DFT results

| Formula | Space group | System | Method | Remark | Result |
|---|---|---|---|---|---|
| bare Co(0001) | - | O atom (bonded to Mo, and to Co of the surface) of intact adsorbed MoO2Cl2, coverage 1.19 per nm² | r2SCAN ΔSCF on r2SCAN+rVV10 geometries | not checked against measurements; partly dissociated, with a bond stretched by over 18%; at best metastable, as a reacted form is lower | O 1s core-electron binding energy shift (ΔCEBE) relative to O bound to Mo in an isolated MoO₂Cl₂ molecule once the adsorbate-free substrate's work function is added -3.36 eV; ΔBE_initial(O 1s) vs. O bonded to Mo in MoO₂Cl₂(g), with Φ of the adsorbate-free surface added -0.23 eV; final-state term of ΔBE(O 1s) vs. O bonded to Mo in gas-phase MoO₂Cl₂, after adding the work function Φ of the adsorbate-free surface -3.13 eV |
| amorphous InGaZnO₄ generated with a cooling rate of 270 K/ps | - | O atom (bonded to 1 In, 1 Ga and 2 Zn; 3.62 Å from the defect) at interstitial H (charge +1; as a hydroxyl; nearest metals Zn at 2.3 Å, In at 2.6 Å, Ga at 2.6 Å, Zn at 2.7 Å and In at 3.0 Å) | r²SCAN | not checked against measurements; a learned potential made the glass; without the cell's charged background, about 0.2 eV higher per unit of positive charge; with the core hole its sign may differ | initial-state O 1s core-level binding energy shift relative to the O average in the defect-free film 0.36 eV; O 1s binding energy shift without final-state effects, relative to the same atom in the absence of the defect 0.02 eV |
| Fe on Mo's site in free-standing monolayer 2H-MoTe2 | - | - | rev-vdW-DF2 | its spin or shape changed in this method; not checked against measurements | zero-charge formation energy from bcc Fe and bcc Mo metals 1.52 eV |
| gas-phase reaction cyclo[C(O)CH2CHCHCHCHCHCH] → cyclo[C(O)CHCHCHCHCHCHCH] + H | - | - | a collision-limit estimate on CCSD(T)//PBE0-D3(BJ) with Lindemann falloff | not checked against measurements; a species has a lower, rearranged form | decadic logarithm of the maximum rate coefficient in s⁻¹ at 300 °C in 100 Pa of N₂ -16.9 |
| Al segregated at the Σ7 (321)[1̄11] symmetric tilt grain boundary in fcc Cu | - | substitutional at the most open Cu site, one solute per 0.96 nm² | r²SCAN | this method missed its lab check | segregation energy relative to a substitutional site in bulk Cu (negative = favorable segregation) -0.13 eV |
| GeSi3 | P-4m2 | Ni on Ge's site, an ordered alloy | DD-RSH-CAM | this method missed its lab check on levels | emission bandwidth at 300 K for electron capture by a center of charge 0 0.21 eV |
| gas-phase reaction Rh(thd)(CO)2 → Rh(CO)2 + thd | - | thd: 2,2,6,6-tetramethyl-3,5-heptanedionato | a collision-limit estimate on ωB97M-V//PBE0-D3(BJ) | not checked against measurements | log10 of the upper limit to the high-pressure-limit rate constant (s⁻¹) at 200 °C -23.0; log10 of the upper limit to the high-pressure-limit rate constant (s⁻¹) at 300 °C -15.0; log10 of the upper limit to the high-pressure-limit rate constant (s⁻¹) at 400 °C -9.4 |
| SiMe3(OMe) adsorbed on hydroxylated monoclinic HfO2(-111), with 2.3 terminal OH and 2.3 bridging OH per nm² | - | non-dissociative adsorption, θ = 0.76 nm⁻² | HSE06-D3//r2SCAN+rVV10 | not checked against measurements; at best metastable, as a reacted form is lower in r2SCAN+rVV10 | energy of adsorption, negative when adsorption is favorable -1.41 eV |
| gaseous CS2⁻ | - | doublet, anion of: carbon disulfide | ωB97X-D3(BJ) | - | zero-point energy 0.138 eV |
| Ga-O bond-breaking reaction in wet etching of Ga silicate (cluster model [Ga(OH)₃-OSi(OH)₃]⁻) by aqueous H₃PO₄ | - | 3 additional explicit H₂O, etchant at 1 mol L⁻¹, path starting with binding of the new group at the metal center | r2SCAN-D4/SMD//B3LYP-D4 | this method missed its lab check; the change with temperature is unreliable; the metal has fewer neighbors than in many solids, so may react far more easily than its film; the metal may hold too few waters; ωB97M-V's barriers on metals are below measured ones; forms with a further bridge, which can be much lower, were left out | log10 of the per-bond transition state theory rate in s⁻¹ at 80 °C in 1 M etchant 8.2; log10 of the per-bond transition state theory rate in s⁻¹ at 160 °C in 1 M etchant 9.0 |
| ZrBr + Br⁺ + 2e⁻ channel in the electron ionization of gas-phase ZrBr₂ | - | - | B2GP-PLYP-D3(BJ)//ωB97X-D3(BJ) | not checked against measurements; a ground state's spin is unsure | reaction threshold energy from thermochemistry at 0 K 16.48 eV |
| gaseous Cu(acac)2 | - | from the crystal with space group P21/c, 2 formula units per primitive cell | r2SCAN on an unrelaxed geometry taken from a crystal | - | energy of the S = 3/2 state relative to the S = 1/2 state 288 kJ/mol |
| zinc-blende BP | F-43m | Y on B's site, neutral, Y relaxed off the site, 1e20 defects/cm³, 300 K, relaxation-time approximation | r2SCAN + T-matrix and Boltzmann transport | this method missed its lab check; may not be converged in the phonon mesh | frequency up to which the spectral thermal conductivity integrates to 50% of κ_lat 4.8 THz; phonon mean free path at 50% cumulative thermal conductivity 99 nm |
| Cl2 adsorbed on amorphous SiO2 with 4.1 Si-CH3 per nm² | - | coverage 0.69 per nm², reacted: split into CH3Cl (with CH3 from the surface, unbound) and Cl (on Si), 1 Cl-Cl bond opened | r2SCAN+rVV10 | not checked against measurements; one small patch, and a learned potential made the glass; other products may be lower | E_ads for reactive adsorption from the gas phase (negative if exothermic) -3.62 eV |
| adsorbed arsenic atom on freestanding single-layer arsenene (β phase) | - | - | HSE06 | depends on the cell's size; not checked against measurements | ΔH_f (neutral, Δμ_As = 0, bulk As reference) 1.49 eV; formation energy when neutral (with As from the monolayer itself) 1.52 eV |
| amorphous Ga₂O₃ (a-Ga₂O₃) | - | Ga atom (bonded to 5 O; 3.77 Å from the defect) at interstitial H (charge -1; as H on metal; nearest metals Ga at 1.6 Å, Ga at 2.8 Å, Ga at 2.9 Å, Ga at 3.0 Å and Ga at 3.2 Å) | LAK on r2SCAN geometries | such values missed their lab check; a learned potential made the glass; usually not the lowest form at this charge | C_Q(⁷¹Ga) 18.1 MHz |
| elemental ruthenium | Fm3̄m, cubic | decohesion between adjacent (100) planes, bulk interplanar distance at the cut d = 1.89 Å | PBEsol on rescaled r2SCAN geometries | not checked against measurements; may be of another magnetic state | relaxed work of separation W_sep in the 1×1 surface cell (both surfaces combined) 6.90 J m⁻²; unrelaxed cleavage energy (total for both faces) 7.17 J m⁻²; peak cohesive stress in unrelaxed cleavage, approximated by the stress at r2SCAN's peak-stress opening 46.1 GPa |
| amorphous ternary oxide containing gallium and zinc in a mole ratio of 1 to 5 | - | O atom (bonded to 1 Ga and 3 Zn; 3.17 Å from the defect) at interstitial H (charge -1; as H on metal; nearest metals Zn at 1.6 Å, Zn at 1.7 Å, Zn at 2.2 Å, Zn at 2.8 Å and Zn at 3.2 Å) | r²SCAN | such values missed their lab check; a learned potential made the glass; usually not the lowest form at this charge; includes a lasting rearrangement of the glass | ¹⁷O QCC (C_Q) 3.05 MHz; asymmetry parameter η of the electric field gradient tensor 0.46 |
| BaZn2 | C2/c | r2SCAN structure, axes c < b < a | LAK + Boltzmann transport with a constant relaxation time | the same calculation in r2SCAN missed its lab check on Hall coefficients for a constant mean free path; in the main functional it relaxed into a higher symmetry; the mean Hall coefficient's sign depends on the scattering that is assumed | orientationally averaged weak-field ordinary Hall coefficient at 295 K 0.335 ×10⁻¹⁰ m³/C |
| otherwise clean Si(001)-(2×1) surface | - | reaction Ge2H5* → GeH2* + GeH3* (decomposition of an adsorbed fragment; the group's GeH3 moves to a surface Si atom that is two bonds from its site, and its Ge atom bonds to a surface Si atom that is three or more bonds from its site) at the two atoms of one dimer (Si-Ge2H5 and Si-H), surface cell area 2.36 nm² | HSE06-D3(BJ)//r2SCAN+rVV10 | r2SCAN+rVV10 missed its lab check on barriers; other bonds change too; the path was followed in a higher electronic state; the surface rearranged as it relaxed | activation energy from the start of the reaction path 1.49 eV; E_b,rev from an intermediate state 0.51 eV |
| MoO₂Cl₂ + clean bixbyite In₂O₃(111) system | - | non-dissociative adsorption, θ = 0.56 nm⁻² | r2SCAN+rVV10 | at best metastable, as a reacted form is lower in r2SCAN+rVV10 | shortest interfacial Cl-In bond, adsorbate Cl to substrate In 2.59 angstrom; shortest interfacial O-In bond, adsorbate O to substrate In 2.31 angstrom; shortest interfacial Mo-O bond, adsorbate Mo to substrate O 2.00 angstrom; largest change in Mo–Cl bond distance upon adsorption 0.289 angstrom; largest change in Mo–O bond distance upon adsorption 0.061 angstrom |
| otherwise hydrogen-covered silicon (110) surface | - | reaction SiH3* + H* → SiH2* + H2(g) (elimination from an adsorbed fragment; the group's H leaves with the other site's H) at two bonded surface atoms (Ge-SiH3 and Ge-H), surface cell area 1.25 nm² | r2SCAN+rVV10 | the path's product lies well above the lowest | zero-point vibrational contribution to the energy of reaction to the separated products -0.14 eV |
| vapor-phase SiCl₂ insertion into a bond of WF₆ producing W(SiCl₂F)F₅ | - | - | transition-state theory with Eckart tunneling on ωB97M-V//ωB97X-D3(BJ) | this method missed its lab check on rates; may be far slower at low pressure | log10(k_∞/cm³ molecule⁻¹ s⁻¹) at 100 °C -20.9; log10(k_∞/cm³ molecule⁻¹ s⁻¹) at 200 °C -19.5; log10(k_∞/cm³ molecule⁻¹ s⁻¹) at 300 °C -18.6; log10(k_∞/cm³ molecule⁻¹ s⁻¹) at 400 °C -17.9 |
| one silicon atom replacing aluminum in the uppermost plane of the aluminum-terminated (001) face of theta-CuAl₂ | - | - | rev-vdW-DF2 | - | h_Si above the clean-surface top atomic plane -0.26 angstrom; Si offset from the lattice site 0.34 angstrom; distance from the silicon atom to its nearest copper neighbor 2.42 angstrom; distance from the silicon atom to its nearest aluminum neighbor 2.52 angstrom; partial charge on Si from Bader analysis -0.85 e; largest host-lattice atomic displacement u_max 0.10 angstrom |